Computed values

Formula & Space group & Case & Theory & Remark & Result \\
\hline
cesium metavanadate (CsVO3) & Pbcm, No. 57 & holes & r2SCAN + spin-orbit coupling & The holes are so heavy that they may hop rather than move in bands, which the calculation assumes & thermopower at 600 K for a doping level of 1e+18 cm⁻³ 852 μV K⁻¹; thermopower at 600 K for a doping level of 1e+19 cm⁻³ 654 μV K⁻¹; thermopower at 600 K for a doping level of 1e+20 cm⁻³ 455 μV K⁻¹; thermopower at 600 K for a doping level of 1e+21 cm⁻³ 256 μV K⁻¹ \\
GeSi2S6 & C2/c, No. 15 & holes & HSE06 + spin-orbit coupling & - & thermopower at 600 K for a doping level of 1e+18 cm⁻³ 638 μV K⁻¹; thermopower at 600 K for a doping level of 1e+19 cm⁻³ 440 μV K⁻¹; thermopower at 600 K for a doping level of 1e+20 cm⁻³ 249 μV K⁻¹; thermopower at 600 K for a doping level of 1e+21 cm⁻³ 90 μV K⁻¹ \\
Ag2HgI4 & I-4 & holes & r2SCAN + spin-orbit coupling & - & thermopower at 600 K for a doping level of 1e+18 cm⁻³ 621 μV K⁻¹; thermopower at 600 K for a doping level of 1e+19 cm⁻³ 423 μV K⁻¹; thermopower at 600 K for a doping level of 1e+20 cm⁻³ 234 μV K⁻¹; thermopower at 600 K for a doping level of 1e+21 cm⁻³ 85 μV K⁻¹ \\
barium zincate (BaZnO2) & Cmcm, No. 63 & holes & r2SCAN + spin-orbit coupling & - & thermopower at 600 K for a doping level of 1e+18 cm⁻³ 738 μV K⁻¹; thermopower at 600 K for a doping level of 1e+19 cm⁻³ 540 μV K⁻¹; thermopower at 600 K for a doping level of 1e+20 cm⁻³ 342 μV K⁻¹; thermopower at 600 K for a doping level of 1e+21 cm⁻³ 151 μV K⁻¹ \\
thallium hexafluoroarsenate (TlAsF6) & R-3, No. 148 & holes & r2SCAN + spin-orbit coupling & - & thermopower at 600 K for a doping level of 1e+18 cm⁻³ 825 μV K⁻¹; thermopower at 600 K for a doping level of 1e+19 cm⁻³ 627 μV K⁻¹; thermopower at 600 K for a doping level of 1e+20 cm⁻³ 428 μV K⁻¹; thermopower at 600 K for a doping level of 1e+21 cm⁻³ 229 μV K⁻¹ \\
alpha-hafnium oxide phosphate & C2/m, No. 12 & conduction electrons & HSE06 + spin-orbit coupling & - & thermopower at 600 K for a doping level of 1e+18 cm⁻³ -691 μV K⁻¹; thermopower at 600 K for a doping level of 1e+19 cm⁻³ -493 μV K⁻¹; thermopower at 600 K for a doping level of 1e+20 cm⁻³ -294 μV K⁻¹; thermopower at 600 K for a doping level of 1e+21 cm⁻³ -99 μV K⁻¹ \\
Mg3CdTe4 & P-4m2 & electrons & r2SCAN + spin-orbit coupling & - & thermopower at 600 K for a doping level of 1e+18 cm⁻³ -372 μV K⁻¹; thermopower at 600 K for a doping level of 1e+19 cm⁻³ -186 μV K⁻¹; thermopower at 600 K for a doping level of 1e+20 cm⁻³ -63 μV K⁻¹ \\
CuSbAs2 & I-42d, No. 122 & conduction electrons & HSE06 + spin-orbit coupling & - & thermopower at 600 K for a doping level of 1e+18 cm⁻³ -15 μV K⁻¹; thermopower at 600 K for a doping level of 1e+19 cm⁻³ -41 μV K⁻¹; thermopower at 600 K for a doping level of 1e+20 cm⁻³ -138 μV K⁻¹; thermopower at 600 K for a doping level of 1e+21 cm⁻³ -71 μV K⁻¹ \\
Mo3Al8 & C2/m, No. 12 & holes & HSE06 + spin-orbit coupling & - & thermopower at 600 K for a doping level of 1e+18 cm⁻³ -152 μV K⁻¹; thermopower at 600 K for a doping level of 1e+19 cm⁻³ -48 μV K⁻¹; thermopower at 600 K for a doping level of 1e+20 cm⁻³ 241 μV K⁻¹; thermopower at 600 K for a doping level of 1e+21 cm⁻³ 116 μV K⁻¹ \\
zirconium titanate (ZrTiO4) & P1, No. 1 & holes & r2SCAN + spin-orbit coupling & - & thermopower at 600 K for a doping level of 1e+18 cm⁻³ 739 μV K⁻¹; thermopower at 600 K for a doping level of 1e+19 cm⁻³ 541 μV K⁻¹; thermopower at 600 K for a doping level of 1e+20 cm⁻³ 345 μV K⁻¹; thermopower at 600 K for a doping level of 1e+21 cm⁻³ 165 μV K⁻¹ \\
BaAg2Se2 & P-3m1 & holes & HSE06 + spin-orbit coupling & - & thermopower at 600 K for a doping level of 1e+18 cm⁻³ 584 μV K⁻¹; thermopower at 600 K for a doping level of 1e+19 cm⁻³ 390 μV K⁻¹; thermopower at 600 K for a doping level of 1e+20 cm⁻³ 219 μV K⁻¹; thermopower at 600 K for a doping level of 1e+21 cm⁻³ 102 μV K⁻¹ \\
Ruddlesden–Popper Ba3Hf2S7 & I4/mmm, No. 139 & conduction electrons & r2SCAN + spin-orbit coupling & The undoped crystal's own electrons and holes change the coefficient by 10 μV/K or more up to 10¹⁸ per cm³ at 900 K, and the second set's often at heavier doping and lower temperature too. Those values hang on the gap, and on giving electrons and holes the same relaxation time. r2SCAN usually makes a gap too narrow. HSE06 gives these bands a gap of 1.49 eV & thermopower at 600 K for a doping level of 1e+18 cm⁻³ -505 μV K⁻¹; thermopower at 600 K for a doping level of 1e+19 cm⁻³ -309 μV K⁻¹; thermopower at 600 K for a doping level of 1e+20 cm⁻³ -130 μV K⁻¹ \\
rubidium tetracyanoplatinate (Rb2Pt(CN)4) & Imma, No. 74 & holes & HSE06 + spin-orbit coupling & - & thermopower at 600 K for a doping level of 1e+18 cm⁻³ 685 μV K⁻¹; thermopower at 600 K for a doping level of 1e+19 cm⁻³ 487 μV K⁻¹; thermopower at 600 K for a doping level of 1e+20 cm⁻³ 286 μV K⁻¹; thermopower at 600 K for a doping level of 1e+21 cm⁻³ 70 μV K⁻¹ \\
TlPrTe2 & R-3m, No. 166 & holes & hybrid DFT (HSE06) & - & thermopower at 600 K for a doping level of 1e+18 cm⁻³ 382 μV K⁻¹; thermopower at 600 K for a doping level of 1e+19 cm⁻³ 196 μV K⁻¹; thermopower at 600 K for a doping level of 1e+20 cm⁻³ 69 μV K⁻¹ \\
Ag2CdSiSe3S & Cm, No. 8 & holes & HSE06 + spin-orbit coupling & - & thermopower at 600 K for a doping level of 1e+18 cm⁻³ 644 μV K⁻¹; thermopower at 600 K for a doping level of 1e+19 cm⁻³ 447 μV K⁻¹; thermopower at 600 K for a doping level of 1e+20 cm⁻³ 258 μV K⁻¹; thermopower at 600 K for a doping level of 1e+21 cm⁻³ 109 μV K⁻¹ \\
Li2AlO(BO3) & P21/c & holes & r2SCAN + spin-orbit coupling & The holes are so heavy that they may hop rather than move in bands, which the calculation assumes & thermopower at 600 K for a doping level of 1e+18 cm⁻³ 820 μV K⁻¹; thermopower at 600 K for a doping level of 1e+19 cm⁻³ 622 μV K⁻¹; thermopower at 600 K for a doping level of 1e+20 cm⁻³ 423 μV K⁻¹; thermopower at 600 K for a doping level of 1e+21 cm⁻³ 222 μV K⁻¹ \\
S4I2O15 & P1, No. 1 & holes & HSE06 + spin-orbit coupling & The holes are so heavy that they may hop rather than move in bands, which the calculation assumes & thermopower at 600 K for a doping level of 1e+18 cm⁻³ 714 μV K⁻¹; thermopower at 600 K for a doping level of 1e+19 cm⁻³ 515 μV K⁻¹; thermopower at 600 K for a doping level of 1e+20 cm⁻³ 317 μV K⁻¹; thermopower at 600 K for a doping level of 1e+21 cm⁻³ 119 μV K⁻¹ \\
Ba2ScGaO5 & Imma, No. 74 & holes & r2SCAN + spin-orbit coupling & - & thermopower at 600 K for a doping level of 1e+18 cm⁻³ 699 μV K⁻¹; thermopower at 600 K for a doping level of 1e+19 cm⁻³ 501 μV K⁻¹; thermopower at 600 K for a doping level of 1e+20 cm⁻³ 306 μV K⁻¹; thermopower at 600 K for a doping level of 1e+21 cm⁻³ 135 μV K⁻¹ \\
lead zirconate (PbZrO3) & Pbam, No. 55 & conduction electrons & HSE06 + spin-orbit coupling & - & thermopower at 600 K for a doping level of 1e+18 cm⁻³ -485 μV K⁻¹; thermopower at 600 K for a doping level of 1e+19 cm⁻³ -291 μV K⁻¹; thermopower at 600 K for a doping level of 1e+20 cm⁻³ -134 μV K⁻¹; thermopower at 600 K for a doping level of 1e+21 cm⁻³ -42 μV K⁻¹ \\
stannous sulfate (SnSO4) & P-1, No. 2 & conduction electrons & HSE06 + spin-orbit coupling & - & thermopower at 600 K for a doping level of 1e+18 cm⁻³ -618 μV K⁻¹; thermopower at 600 K for a doping level of 1e+19 cm⁻³ -421 μV K⁻¹; thermopower at 600 K for a doping level of 1e+20 cm⁻³ -232 μV K⁻¹; thermopower at 600 K for a doping level of 1e+21 cm⁻³ -98 μV K⁻¹ \\
MgAu2F8 & P21/c & electrons & r2SCAN + spin-orbit coupling & - & thermopower at 600 K for a doping level of 1e+18 cm⁻³ -772 μV K⁻¹; thermopower at 600 K for a doping level of 1e+19 cm⁻³ -574 μV K⁻¹; thermopower at 600 K for a doping level of 1e+20 cm⁻³ -375 μV K⁻¹; thermopower at 600 K for a doping level of 1e+21 cm⁻³ -176 μV K⁻¹ \\
AgMgInF6 & P4_2nm, No. 102 & conduction electrons & HSE06 + spin-orbit coupling & - & thermopower at 600 K for a doping level of 1e+18 cm⁻³ -500 μV K⁻¹; thermopower at 600 K for a doping level of 1e+19 cm⁻³ -304 μV K⁻¹; thermopower at 600 K for a doping level of 1e+20 cm⁻³ -129 μV K⁻¹ \\
YAsSe & Pnma, No. 62 & conduction electrons & r2SCAN + spin-orbit coupling & The undoped crystal's own electrons and holes change the coefficient by 10 μV/K or more up to 10¹⁹ per cm³ at 300 K, up to 10¹⁹ at 600 K and up to 10²⁰ at 900 K, and the second set's often at heavier doping and lower temperature too. Those values hang on the gap, and on giving electrons and holes the same relaxation time. r2SCAN usually makes a gap too narrow. HSE06 gives these bands a gap of 0.10 eV & thermopower at 600 K for a doping level of 1e+18 cm⁻³ -103 μV K⁻¹; thermopower at 600 K for a doping level of 1e+19 cm⁻³ -147 μV K⁻¹; thermopower at 600 K for a doping level of 1e+20 cm⁻³ -136 μV K⁻¹; thermopower at 600 K for a doping level of 1e+21 cm⁻³ -38 μV K⁻¹ \\
RbVO2(SeO4)·3H2O & P2_1, No. 4 & holes & HSE06 + spin-orbit coupling & The holes are so heavy that they may hop rather than move in bands, which the calculation assumes & thermopower at 600 K for a doping level of 1e+18 cm⁻³ 780 μV K⁻¹; thermopower at 600 K for a doping level of 1e+19 cm⁻³ 581 μV K⁻¹; thermopower at 600 K for a doping level of 1e+20 cm⁻³ 382 μV K⁻¹; thermopower at 600 K for a doping level of 1e+21 cm⁻³ 177 μV K⁻¹ \\